With LC-ωPBE-D3(BJ)/SMD//B3LYP-D4, we obtain for aqueous HF2⁻ attack on the Si-H bond of Si(SiH3)(OH)2-H, a cluster model of silicon, in the presence of NH4⁺ (3 further explicit waters, etchant at 1 mol/L, its parts already together, associative path) (remark: this method missed its lab check) a ΔG‡ at 25 °C (maximum rise in G from the reactants or any prior minimum) of 70.0 kJ/mol and a decadic logarithm of the Eyring–Polanyi rate per bond in s⁻¹ at 25 °C with the pre-formed etchant complex at 1 mol dm⁻³ of 0.5.
With ωB97M-V/SMD//B3LYP-D4, we obtain for Ga-N bond breaking by acid hydrolysis (H3O⁺, aqueous) in the GaF2(H2O)-NHGa(OH)2(H2O) cluster model of GaN (3 further explicit waters, etchant at 1 mol/L, hydrolysis) (remark: this method missed its lab check; the metal has fewer neighbors than in many solids, so may react far more easily than its film; the metal may hold too few waters; ωB97M-V's barriers on metals are below measured ones; forms with a further bridge, which can be much lower, were left out) a ΔG‡ at 25 °C (maximum rise in G from the reactants or any prior minimum) of 79.8 kJ/mol and a per-bond log10 TST rate (rate in s⁻¹) for 1 M etchant at T = 25 °C of -1.2.
With r2SCAN-D4/SMD//B3LYP-D4, we obtain for Si–Si bond cleavage in the silicon cluster model Si(SiH3)3-SiH3 by HF2⁻ in the presence of NH4⁺ in aqueous solution (3 further explicit waters, etchant at 1 mol/L, its parts already together, direct path with no adduct) (remark: this method missed its lab check) a ΔG‡ at 25 °C (maximum rise in G from the reactants or any prior minimum) of 143.4 kJ/mol and a decadic logarithm of the Eyring–Polanyi rate per bond in s⁻¹ at 25 °C with the pre-formed etchant complex at 1 mol dm⁻³ of -12.3.
Calculations on the reaction of H3O⁺(aq) with the low-k SiOCH model cluster Si(OH)3-CH3 that hydrolyzes the Si–C bond (no further explicit waters, etchant at 1 mol/L, direct path with no adduct) with LC-ωPBE-D3(BJ)/SMD//B3LYP-D4 (remark: this method missed its lab check; a structure keeps a stray imaginary mode; with so few waters the barrier may be far off) yield a ΔG‡ at 25 °C (maximum rise in G from the reactants or any prior minimum) of 129.2 kJ/mol and a per-bond log10 TST rate (rate in s⁻¹) for 1 M etchant at T = 25 °C of -9.8.
With ωB97M-V/C-PCM//B3LYP-D4, we obtain for the aqueous cleavage of the Si-N bond of Si(OH)3-NHSiH3 (a cluster model of silicon nitride) by HF2⁻ (2 further explicit waters, etchant at 1 mol/L, an alternative to the lowest path found, associative path) (remark: this method missed its lab check; ωB97M-V's Si-N barriers are far below those from measured etch rates) a ΔG‡ at 25 °C (maximum rise in G from the reactants or any prior minimum) of 57.4 kJ/mol.
Calculations on the SiH3-SiH3 silicon cluster model with its Si-Si bond oxidized by H2O2 in aqueous solution (1 further explicit water, etchant at 1 mol/L, one-step oxidation) with ωB97M-V/C-PCM//B3LYP-D4 (remark: this method missed its lab check) yield a ΔG‡ at 25 °C (maximum rise in G from the reactants or any prior minimum) of 143.9 kJ/mol and a per-bond log10 TST rate (rate in s⁻¹) for 1 M etchant at T = 25 °C of -12.4.
With LC-ωPBE-D3(BJ)/SMD//B3LYP-D4, we obtain for silicon–oxygen bond rupture by the combined action of HF and H3PO4 in water for the Si(CH3)(OH)2–OSi(OH)3 cluster representing a low-k organosilicate (3 further explicit waters, etchant at 1 mol/L, its parts already together, associative path) (remark: this method missed its lab check) a ΔG‡ at 25 °C (maximum rise in G from the reactants or any prior minimum) of 67.5 kJ/mol and a decadic logarithm of the Eyring–Polanyi rate per bond in s⁻¹ at 25 °C with the pre-formed etchant complex at 1 mol dm⁻³ of 1.0.
Calculations on the aqueous oxidation of the Ge-Te bond of GeH2(OH)-TeGeH3 (a cluster model of GeTe) by H2O2 (3 further explicit waters, etchant at 1 mol/L, a second alternative to the lowest path found, multistep oxidation) with r2SCAN-D4/SMD//B3LYP-D4 (remark: this method missed its lab check) yield a ΔG‡ at 25 °C (maximum rise in G from the reactants or any prior minimum) of 72.1 kJ/mol.
With ωB97M-V/C-PCM//B3LYP-D4, we obtain for the aqueous-phase reaction Al(NH2)2(NH3)-NHAl(NH2)2(NH3) + H2O2 breaking the Al-N bond but not the O-O bond of H2O2 (cluster model of AlN) (3 further explicit waters, etchant at 1 mol/L, an alternative to the lowest path found, a path on which the metal first binds the new group) (remark: this method missed its lab check; the metal has fewer neighbors than in many solids, so may react far more easily than its film; the metal may hold too few waters; ωB97M-V's barriers on metals are below measured ones; forms with a further bridge, which can be much lower, were left out) a ΔG‡ at 25 °C (maximum rise in G from the reactants or any prior minimum) of 67.0 kJ/mol.
With PBE0-D3(BJ)/SMD//B3LYP-D4, we obtain for the aqueous cleavage of the Si-Si bond of SiF3-SiH2PH2 (a cluster model of phosphorus-doped silicon) by F⁻ (3 further explicit waters, etchant at 1 mol/L, an alternative to the lowest path found, associative path) (remark: this method missed its lab check; rough, as a constrained structure stands in for a saddle) a ΔG‡ at 25 °C (maximum rise in G from the reactants or any prior minimum) of 70.6 kJ/mol.
Calculations on the aqueous cleavage of the Si-Si bond of SiH(OH)-Si on an edge of a ten-atom cage cut from silicon and capped with H, as on a (100) face (a cluster model of silicon) by acid hydrolysis with H3O⁺ (3 further explicit waters, etchant at 1 mol/L, direct path with no adduct) with ωB97M-V/SMD//B3LYP-D4 (remark: this method missed its lab check; probably too high, as the hydronium must stay beside the bond) yield a ΔG‡ at 25 °C (maximum rise in G from the reactants or any prior minimum) of 132.4 kJ/mol, a per-bond log10 TST rate (rate in s⁻¹) for 1 M etchant at T = 25 °C of -10.4 and a log k2 (Eyring, per bond, k2 in M⁻¹ s⁻¹, 25 °C, infinite dilution) of -10.4.
With ωB97M-V/SMD//B3LYP-D4, we obtain for the reaction Si(SiH3)F2-SiH3 + H2O (Si-Si cleavage, aqueous, Si cluster model) (4 further explicit waters, in pure water, associative path) (remark: this method missed its lab check) a ΔG‡ at 25 °C (maximum rise in G from the reactants or any prior minimum) of 74.0 kJ/mol and a decadic logarithm of the Eyring–Polanyi rate per bond in s⁻¹ at 25 °C in neat water of -0.2.
With PBE0-D3(BJ)/SMD//B3LYP-D4, we obtain for the aqueous cleavage of the Si-O bond of Si(NH2)(OH)2-OSiH3 (a cluster model of silicon oxynitride) by two HF (3 further explicit waters, etchant at 1 mol/L, its parts already together, an alternative to the lowest path found, associative path) (remark: this method missed its lab check) a ΔG‡ at 25 °C (maximum rise in G from the reactants or any prior minimum) of 48.1 kJ/mol.
With r2SCAN-D4/SMD//B3LYP-D4, we obtain for the aqueous silicon nitride etch step in which water breaks the Si-N bond of the model cluster SiF3-N(SiH3)2 with the help of F⁻ (3 further explicit waters, etchant at 1 mol/L, a second alternative to the lowest path found, associative path) (remark: this method missed its lab check; rough, as a constrained structure stands in for a saddle; ωB97M-V's Si-N barriers are far below those from measured etch rates) a ΔG‡ at 25 °C (maximum rise in G from the reactants or any prior minimum) of 36.2 kJ/mol.
Calculations on attack of H2O2 on the oxidized tantalum nitride surface model TaO(OH)2-NHTaO(OH)2 in water that cleaves Ta–N and leaves O–O intact (3 further explicit waters, etchant at 1 mol/L, a path on which the metal first binds the new group) with r2SCAN-D4/SMD//B3LYP-D4 (remark: this method missed its lab check; the metal has fewer neighbors than in many solids, so may react far more easily than its film; the metal may hold too few waters; ωB97M-V's barriers on metals are below measured ones; forms with a further bridge, which can be much lower, were left out) yield a ΔG‡ at 25 °C (maximum rise in G from the reactants or any prior minimum) of 39.0 kJ/mol and a per-bond log10 TST rate (rate in s⁻¹) for 1 M etchant at T = 25 °C of 6.0.
With ωB97M-V/C-PCM//B3LYP-D4, we obtain for the reaction in which HF2⁻ cleaves the Ge–N bond of GeF3-NHGe(OH)3, a model fragment of an oxidised germanium nitride surface, in an aqueous medium (3 further explicit waters, etchant at 1 mol/L, an alternative to the lowest path found, associative path) (remark: this method missed its lab check; rough, as a constrained structure stands in for a saddle) a ΔG‡ at 25 °C (maximum rise in G from the reactants or any prior minimum) of 40.0 kJ/mol.
With PBE0-D3(BJ)/SMD//B3LYP-D4, we obtain for rupture of the Si–O linkage of Si(OSiH3)2(OH)-OH (a molecular model of SiO2) in water on attack by HO2⁻ (whose O–O linkage stays intact) (3 further explicit waters, etchant at 1 mol/L, associative path) (remark: this method missed its lab check) a ΔG‡ at 25 °C (maximum rise in G from the reactants or any prior minimum) of 75.5 kJ/mol and a per-bond log10 TST rate (rate in s⁻¹) for 1 M etchant at T = 25 °C of -0.4.
With ωB97M-V/SMD//B3LYP-D4, we obtain for Si–N bond cleavage in Si(NHSiH3)2(NH2)-NHSiH3 (a silicon nitride cluster model) by HF2⁻ with NH4⁺ in aqueous solution (3 further explicit waters, etchant at 1 mol/L, its parts already together, associative path) (remark: this method missed its lab check; probably overstates the barrier, as another protonated group would leave first; ωB97M-V's Si-N barriers are far below those from measured etch rates) a ΔG‡ at 25 °C (maximum rise in G from the reactants or any prior minimum) of 47.4 kJ/mol and a decadic logarithm of the Eyring–Polanyi rate per bond in s⁻¹ at 25 °C with the pre-formed etchant complex at 1 mol dm⁻³ of 4.5.
With LC-ωPBE-D3(BJ)/SMD//B3LYP-D4, we obtain for aqueous Ga-As scission with HBr as the etching species (GaCl2(H2O)-AsH2 cluster for GaAs) (3 further explicit waters, etchant at 1 mol/L, its parts already together, an alternative to the lowest path found, a path on which the metal first binds the new group) (remark: this method missed its lab check; the metal has fewer neighbors than in many solids, so may react far more easily than its film; the metal may hold too few waters; ωB97M-V's barriers on metals are below measured ones) a ΔG‡ at 25 °C (maximum rise in G from the reactants or any prior minimum) of 29.8 kJ/mol.
With r2SCAN-D4/SMD//B3LYP-D4, we obtain for Si-H bond oxidation by H2O2 with NH3 in aqueous solution, SiH2(GeH3)-H cluster model of SiGe (3 further explicit waters, etchant at 1 mol/L, its parts already together, multistep oxidation) (remark: this method missed its lab check) a ΔG‡ at 25 °C (maximum rise in G from the reactants or any prior minimum) of 65.6 kJ/mol and a decadic logarithm of the Eyring–Polanyi rate per bond in s⁻¹ at 25 °C with the pre-formed etchant complex at 1 mol dm⁻³ of 1.3.
Calculations on the aqueous cleavage of the Ga-O bond of Ga(OH)2(H2O)-OGa(OH)2(H2O) (a cluster model of Ga2O3) by F⁻ (3 further explicit waters, etchant at 1 mol/L, a path on which the metal first binds the new group) with ωB97M-V/SMD//B3LYP-D4 (remark: this method missed its lab check; the metal has fewer neighbors than in many solids, so may react far more easily than its film; the metal may hold too few waters; ωB97M-V's barriers on metals are below measured ones; forms with a further bridge, which can be much lower, were left out) yield a ΔG‡ at 25 °C (maximum rise in G from the reactants or any prior minimum) of 24.6 kJ/mol and a per-bond log10 TST rate (rate in s⁻¹) for 1 M etchant at T = 25 °C of 8.5.
Calculations on the aqueous oxidation of the Si-Si bond of SiF3-SiF3 (a cluster model of silicon) by peracetic acid (3 further explicit waters, etchant at 1 mol/L, an alternative to the lowest path found, multistep oxidation) with ωB97M-V/SMD//B3LYP-D4 (remark: this method missed its lab check) yield a ΔG‡ at 25 °C (maximum rise in G from the reactants or any prior minimum) of 27.4 kJ/mol.
With DLPNO-CCSD(T)/CBS//B3LYP-D4 plus ωB97M-V/SMD solvation, we obtain for the aqueous cleavage of the Si-N bond of SiF3-N(CH3)SiH3 (a cluster model of SiCN) by OH⁻ (3 further explicit waters, etchant at 1 mol/L, associative path) (remark: this method missed its lab check; ωB97M-V's Si-N barriers are far below those from measured etch rates) a ΔG‡ at 25 °C (maximum rise in G from the reactants or any prior minimum) of 48.8 kJ/mol and a per-bond log10 TST rate (rate in s⁻¹) for 1 M etchant at T = 25 °C of 4.2.
With ωB97M-V/C-PCM//B3LYP-D4, we obtain for aqueous Ge-Si scission with OH⁻ as the etching species (GeH2F-SiH3 cluster for SiGe) (3 further explicit waters, etchant at 1 mol/L, associative path) (remark: this method missed its lab check; ωB97M-V's barriers for Ge and SiGe are far above those from measured etch rates) a ΔG‡ at 25 °C (maximum rise in G from the reactants or any prior minimum) of 91.7 kJ/mol and a per-bond log10 TST rate (rate in s⁻¹) for 1 M etchant at T = 25 °C of -3.3.
With ωB97M-V/SMD//B3LYP-D4, we obtain for the aqueous cleavage of the Ge-H bond of GeH3-H by NH2O⁻ (3 further explicit waters, etchant at 1 mol/L, direct path with no adduct) (remark: this method missed its lab check; a lower path may exist; ωB97M-V's barriers for Ge and SiGe are far above those from measured etch rates) a ΔG‡ at 25 °C (maximum rise in G from the reactants or any prior minimum) of 117.0 kJ/mol, a per-bond log10 TST rate (rate in s⁻¹) for 1 M etchant at T = 25 °C of -7.7 and a log k2 (Eyring, per bond, k2 in M⁻¹ s⁻¹, 25 °C, infinite dilution) of -7.7.
Calculations on the aqueous oxidation of the Si-As bond of SiF3-AsH2 (a cluster model of arsenic-doped silicon) by HO2⁻ (3 further explicit waters, etchant at 1 mol/L, an alternative to the lowest path found, multistep oxidation) with ωB97M-V/C-PCM//B3LYP-D4 (remark: this method missed its lab check; rough, as a constrained structure stands in for a saddle) yield a ΔG‡ at 25 °C (maximum rise in G from the reactants or any prior minimum) of 67.0 kJ/mol.
With LC-ωPBE-D3(BJ)/SMD//B3LYP-D4, we obtain for the reaction of Si(NH2)F2-NHSiH3 (cluster model of silicon nitride) with HO2⁻ in water that cleaves the Si-N bond of the cluster while leaving the O-O bond of HO2⁻ intact (3 further explicit waters, etchant at 1 mol/L, an alternative to the lowest path found, associative path) (remark: this method missed its lab check; ωB97M-V's Si-N barriers are far below those from measured etch rates) a ΔG‡ at 25 °C (maximum rise in G from the reactants or any prior minimum) of 44.6 kJ/mol.
With r2SCAN-D4/SMD//B3LYP-D4, we obtain for hydrolysis of the Si–Si bond in the SiGe cluster model SiF3-Si(SiH3)2GeH3 in aqueous solution (3 further explicit waters, in pure water, an alternative to the lowest path found, associative path) (remark: this method missed its lab check) a ΔG‡ at 25 °C (maximum rise in G from the reactants or any prior minimum) of 64.4 kJ/mol.
With ωB97M-V/SMD//B3LYP-D4, we obtain for aqueous Si-O scission with H2F3⁻ as the etching species (Si(OSiH3)(OH)2-OH cluster for SiO2) (3 further explicit waters, etchant at 1 mol/L, associative path) (remark: this method missed its lab check) a ΔG‡ at 25 °C (maximum rise in G from the reactants or any prior minimum) of 45.4 kJ/mol, a per-bond log10 TST rate (rate in s⁻¹) for 1 M etchant at T = 25 °C of 4.8 and a log k2 (Eyring, per bond, k2 in M⁻¹ s⁻¹, 25 °C, infinite dilution) of 4.8.
With ωB97M-V/C-PCM//B3LYP-D4, we obtain for the aqueous cleavage of the Si-O bond of Si(OSiH3)(OH)F-OSiH3 (a cluster model of SiO2) by OH⁻ with N(CH3)4⁺ (3 further explicit waters, etchant at 1 mol/L, its parts already together, associative path) (remark: this method missed its lab check) a ΔG‡ at 25 °C (maximum rise in G from the reactants or any prior minimum) of 52.8 kJ/mol and a decadic logarithm of the Eyring–Polanyi rate per bond in s⁻¹ at 25 °C with the pre-formed etchant complex at 1 mol dm⁻³ of 3.5.
Calculations on OH⁻-mediated Si–Si scission of SiF3-Si(SiH3)2GeH3 (a cluster representing SiGe) in aqueous medium (3 further explicit waters, etchant at 1 mol/L, an alternative to the lowest path found, associative path) with ωB97M-V/C-PCM//B3LYP-D4 (remark: this method missed its lab check; rough, as a constrained structure stands in for a saddle) yield a ΔG‡ at 25 °C (maximum rise in G from the reactants or any prior minimum) of 46.2 kJ/mol.
Calculations on the rupture of the Si–N linkage upon OH⁻ attack on SiF3–N(SiH3)2 (a molecular model of silicon nitride) in aqueous media (4 further explicit waters, etchant at 1 mol/L, an alternative to the lowest path found, associative path) with r2SCAN-D4/SMD//B3LYP-D4 (remark: this method missed its lab check; rough, as a constrained structure stands in for a saddle; ωB97M-V's Si-N barriers are far below those from measured etch rates) yield a ΔG‡ at 25 °C (maximum rise in G from the reactants or any prior minimum) of 68.1 kJ/mol.